Calculated properties

Crystal, Symmetry, System, Theory, Remark, Result
O out-diffusion at the Rh(111) surface, -, "8 O adatoms per cell (14.2 per nm²), the least tightly bound one going from its lowest-energy absorbed state 2.15–4.3 Å deep to the lowest-energy one up to 2.15 Å deep, the rest staying on the surface", r2SCAN+rVV10 + harmonic transition-state theory on rescaled rev-vdW-DF2 geometries and vibrations, not checked against measurements; the slab may have a lower magnetic state, log10 of the rate constant in s⁻¹ (200 °C) -1.2; log10 of the rate constant in s⁻¹ (300 °C) 1.3; log10 of the rate constant in s⁻¹ (400 °C) 3.1
reaction Al(CH3CH(CH2)CH3)(Cp)* → Al(Cp)* + CH3CH(CH2)CH3* on Al-terminated γ-TiAl(110), -, -, optB88-vdW//rev-vdW-DF2, "the same calculation in rev-vdW-DF2 missed its lab check; no saddle, as the path falls straight to the products", energy of the proposed path's top above the adsorbed reactant 0.15 eV
"ZrCp(NMe2)3 adsorbed on hydroxylated bixbyite In2O3(111), with 3.4 bridging OH per nm²", -, 0.56 intact molecules per nm², RPBE-D3//r2SCAN+rVV10, not checked against measurements; a bond of the surface opens, adsorption energy (negative if bound) -1.04 eV
crystalline GaAs (F-43m) containing 6.25 Ca_Ga impurities per hundred Ga sites (1.4×10²¹ cm⁻³), -, "periodic dopants in the neutral charge state, lattice vectors of the r2SCAN-relaxed undoped host, spin-orbit effects omitted", r2SCAN meta-GGA, not checked against measurements, computed band gap of the undoped host 0.925 eV
Al3Pd2, #164, "(V_{Al} + N_{i}) complex, vacancy on the 2d Al site, in a hole beside the vacant site", LAK + defect scattering theory, "not checked against measurements; another form may be the real one; only metastable, as the same atoms are lower as a pair; another form has nearly the same energy", residual resistivity in the dilute limit (averaged over directions) 38.3 μΩ cm per at.%
"amorphous Si2N2O with 1.7 NH2, 3.4 OH and 3.4 NH per nm²", -, "C atom (in C5HF6O2, which has no bond to the surface; bonded to O and 2 C; one of 2 alike) of reacted hexafluoroacetylacetone (enol) (split into C5HF6O2 (with no bond to the surface) and H (on N)), coverage 0.85 per nm²", PBEsol ΔSCF on r2SCAN+rVV10 geometries, "not checked against measurements; one small patch, and a learned potential made the glass; the surface is metastable, as it has a lower form; other products may be lower", "core-level C 1s binding-energy shift (relative to C bonded to O and 2 C in gaseous Hhfac, a mean over 2 such atoms) -2.68 eV"
a single Y adatom on bare RuAl(110), -, -, transition-state theory on r2SCAN+rVV10 with rev-vdW-DF2's prefactor, this method missed its lab check on barriers; the program warned about an electronic state; the slab's magnetism may be an artefact, rate per path of hopping in the easiest direction (25 °C) 24000 s⁻¹; rate per path of hopping in the easiest direction (100 °C) 1.1e+06 s⁻¹; rate per path of hopping in the easiest direction (250 °C) 8.2e+07 s⁻¹; rate per path of hopping in the easiest direction (400 °C) 9.1e+08 s⁻¹
homogeneous gas reaction in which WO2Cl2 and AlH(CH3)2 swap ligands to yield WH(O)2Cl and Al(CH3)2Cl, -, -, ωB97M-V//ωB97X-D3(BJ), -, Eckart tunneling factor at the highest transition state (100 °C) 1; Eckart tunneling factor at the highest transition state (200 °C) 1; Eckart tunneling factor at the highest transition state (300 °C) 1; Eckart tunneling factor at the highest transition state (400 °C) 1
the reaction HCOOH* → CHOH* + O* on Ru(0001) precovered with 9.8 O per nm², -, 1.02 nm² cell, rev-vdW-DF2, "this method missed its lab check on clean surfaces' barriers; the barrier may be too high, as the path starts above the reactants' lowest state", "activation barrier from the adsorbed reactant 1.37 eV; reverse activation barrier from the separately adsorbed products 0.79 eV; energy of the transition state relative to the gas-phase reactant 0.45 eV; energy of the transition state less that on the clean surface, both relative to the gas 0.71 eV"
TiO2, P42/mnm, "rutile-type structure, in tension along [110], other stresses relaxed", r2SCAN meta-GGA, past the first instability in r2SCAN, "transverse strain (along [001], at 13.8% tensile strain) -2.8 %; transverse strain (along [001], at 15% tensile strain) -2.9 %; transverse strain (along [001], at 17.5% tensile strain) -3.1 %; transverse strain (along [001], at 20% tensile strain) -3.2 %"
"free-standing HfO2 slab (parent phase: antipolar orthorhombic Pbca, orientation: (100), cation layers: 6)", -, "1 adsorbed HCl per face per 26 Å² surface unit cell, indices based on a 10.0 × 5.2 × 5.0 Å unit cell", r2SCAN+rVV10, not checked against measurements; the bare film is only metastable; sensitive to the arrangement of H, "change in ionisation energy from the bare film (from the bulk band edge, mean of both faces) 0.67 eV"
α-quartz GeO2, P3121, "Hf on Ge's site next to a vacancy of O, charge +1, spin 1/2, about C1 symmetry, nucleus: O with 2 Ge at 1.74 Å, 4.43 Å from the atom with the most spin", HSE06 hybrid DFT, this charge is never the stable one, isotropic ¹⁷O hyperfine coupling a -7.71 MHz; axial ¹⁷O hyperfine coupling b (A∥ = a + 2b) -1.02 MHz; quadrupole coupling eQVzz/h of ¹⁷O -7.60 MHz; field-gradient asymmetry η 0.56; net spin on the atom (in its Voronoi cell) 0.006 electrons; net s spin on the atom (in its PAW sphere) 0.001 electrons
"initially bare Mo(100), then modified (added Cl: 7.6 per nm²)", -, "recoil ejection of Cl from the surface, kick along the outward normal to the Cl atom, which has 2 Cl-Mo bonds to the surface and is outermost, 0.79 nm² cell at 0 K, one trajectory after a recoil of 4.761 eV", r2SCAN molecular dynamics, -, force pulling the Cl back (at 10.32 fs) 2.28 eV/Å; force pulling the Cl back (at 22.79 fs) 2.05 eV/Å; force pulling the Cl back (at 37.9 fs) 1.47 eV/Å; force pulling the Cl back (at 53.11 fs) 0.95 eV/Å; force pulling the Cl back (at 74.75 fs) 0.54 eV/Å
the aqueous cleavage of the Si-O bond of SiF3-OSiH3 (a cluster model of SiO2) by acid hydrolysis with H3O⁺, -, "1 further explicit water, etchant at 1 mol/L, associative path", ωB97M-V/C-PCM//B3LYP-D4, "this method missed its lab check; with so few waters the separated reactants lie too high, so the etchant seems too reactive", "Gibbs energy of the reactant complex relative to the separated reactants (25 °C) 39.3 kJ/mol; Gibbs energy of the first transition state relative to the separated reactants (Si-O forms, 25 °C) 87.8 kJ/mol; Gibbs energy of the first intermediate relative to the separated reactants (adduct, 25 °C) 85.2 kJ/mol; Gibbs energy of the second transition state relative to the separated reactants (2 H transfers, 25 °C) 107.7 kJ/mol; Gibbs energy of the product complex relative to the separated reactants (25 °C) 63.2 kJ/mol"
antipolar orthorhombic (Pbca) ZrO2 with La on 12.5% of the cation sites and compensating vacancies on 3.12% of the O sites, -, "clamped to the polar phase's (111) plane at +2% biaxial strain, in its own lowest orientation, one quasi-random Zr28La4O62 cell", r2SCAN meta-GGA, not checked against measurements, shortest edge of the pseudocubic cell 5.184 Å; middle edge of the pseudocubic cell 5.228 Å; longest edge of the pseudocubic cell 5.327 Å
Si3H8(a) → SiH3SiH2(a) + SiH3(a) on Si-terminated NbSi2(10-12) with 7.8 adsorbed CH3O per nm², -, A = 1.53 nm², optB88-vdW//rev-vdW-DF2, "the same calculation in rev-vdW-DF2 missed its lab check on clean surfaces' barriers; the surface itself rearranges; an adsorbed state may be short-lived; it may split as it lands; only an estimate, as no saddle converged", activation barrier from the adsorbed reactant 2.58 eV
gas-phase silylation Ni(tmeda)Cl2 + SiH2Cl2 → Ni(SiHCl2)(tmeda)Cl + HCl, -, tmeda: tetramethylethylenediamine, transition-state theory with Eckart tunneling on ωB97M-V//ωB97X-D3(BJ) (ωB97X-V for some structures), "not checked against measurements; needs a change of spin, so may be far slower", "log10 of the reaction probability per collision (100 °C, triplet path, high-pressure limit) -24.4; log10 of the reaction probability per collision (200 °C, triplet path, high-pressure limit) -20.6; log10 of the reaction probability per collision (300 °C, triplet path, high-pressure limit) -18.0; log10 of the reaction probability per collision (400 °C, triplet path, high-pressure limit) -16.2"
bare (110) surface of GaP, -, "etch step *PH2 + *PH → *P + PH3(g) (PH3 forming from PH2 and a neighbouring PH; once the site has reacted with 3 HBr), in-plane cell area of 1.25 nm²", r2SCAN+rVV10, not checked against measurements; other bonds change too; the initial surface may have a lower form, "reaction energy (to the separated products, at the best site found) 0.81 eV"
second transition state in the aqueous cleavage of the Si-N bond of Si(OSiH3)2(NH2)-NHSiH3 (a cluster model of silicon oxynitride) by F⁻ with NH4⁺, -, "3 further explicit waters, etchant at 1 mol/L, its parts already together, associative path; at this point: H transfer", ωB97M-V/SMD//B3LYP-D4, -, Si-N Wiberg bond order (bond to the leaving group) 0.78; intrinsic atomic orbital charge on the central Si 1.83 e; intrinsic atomic orbital charge on the leaving N -1.17 e
Si2Ta, #180, "C40 crystal, shear plane (11-20), shear direction [0001], cell otherwise free to relax", r2SCAN meta-GGA, not checked against measurements, engineering shear strain at the peak stress 20.6 %
aqueous-phase reaction Zr(OH)3-OZr(OH)3 + H2C2O4 breaking the Zr-O bond (cluster model of ZrO2), -, "microsolvated by 3 extra waters, 1 mol/L etchant, metal binds the entering ligand first", ωB97M-V/C-PCM//B3LYP-D4, "this method missed its lab check; includes the metal's uptake of water; the metal may hold too few waters; forms with a further bridge, which can be much lower, were left out", "Gibbs energy of the reactant complex relative to the separated reactants (25 °C) -91.7 kJ/mol; Gibbs energy of the first intermediate relative to the separated reactants (with the bond whole and a new group other than water on the metal, 25 °C) -156.5 kJ/mol; Gibbs energy of the second transition state relative to the separated reactants (Zr-O forms, 25 °C) -145.0 kJ/mol; Gibbs energy of the second intermediate relative to the separated reactants (with the bond whole and a new group other than water on the metal, 25 °C) -189.9 kJ/mol; Gibbs energy of the third transition state relative to the separated reactants (Zr-O breaks, 25 °C) -136.3 kJ/mol; Gibbs energy of the product complex relative to the separated reactants (25 °C) -184.6 kJ/mol"
N-vacancy–H complex near the interface of h-BN on a single MoS2 layer, -, 1.8 Å into the h-BN from interface 1, HSE06+D3(BJ), one site in one model; shallow levels aren't counted; includes a wider rearrangement of the stack; its depth differs with its charge, stable charge with the Fermi level at the VBM of monolayer MoS2 2 e; stable charge with the Fermi level at the CBM of monolayer MoS2 0.00 e
CMo2, #60, "O diffusing interstitially, at the top of the highest barrier on the 3D diffusion pathway, 4 Mo and 3 C neighboring O", r2SCAN meta-GGA, -, shortest O-Mo distance 1.94 Å; shortest O-C distance 2.28 Å; distance of O from the nearest ideal Mo site 1.55 Å; length of O's hop 1.62 Å
gaseous AsMe2(NEtMe), -, name: (ethylmethylamino)dimethylarsine, binary-encounter-Bethe (BEB) theory on Hartree-Fock orbitals with an ωB97M-V threshold, not checked against measurements, total electron-impact ionization cross section at 50 eV 19.3 Å²; total electron-impact ionization cross section at 70 eV 20.3 Å²; total electron-impact ionization cross section at 100 eV 19.6 Å²; total electron-impact ionization cross section at 200 eV 15.3 Å²; total electron-impact ionization cross section at 500 eV 8.88 Å²; total electron-impact ionization cross section at 1000 eV 5.35 Å²